r²SCAN-D4//ωB97X-D3(BJ) predicts that the gas-phase dissociative ionization e⁻ + InMe3(py) → InMe2(py) + CH3⁺ + 2 e⁻ (py: pyridine) (remark: not checked against measurements) has a minimum energy thermochemically required for the reaction at 0 K of 12.65 eV. ωB97M-V//ωB97X-D3(BJ) predicts that dissociative ionization of gaseous Zn(NCO) to Zn + NCO⁺ + 2 e⁻ by electron impact (remark: not checked against measurements) has a minimum energy thermochemically required for the reaction at 0 K of 13.55 eV. ωB97M-V//ωB97X-D3(BJ) gives the gas-phase dissociative ionization e⁻ + GeMe(OMe) → GeMe + OCH3⁺ (rearranged) + 2 e⁻ (remark: not checked against measurements) a minimum energy thermochemically required for the reaction at 0 K of 10.99 eV. B2GP-PLYP-D3(BJ)//ωB97X-D3(BJ) predicts that the gas-phase dissociative ionization e⁻ + Zn(CH2Ph)Cl → ZnCl + CH2Ph⁺ + 2 e⁻ (remark: not checked against measurements) has a minimum energy thermochemically required for the reaction at 0 K of 9.75 eV.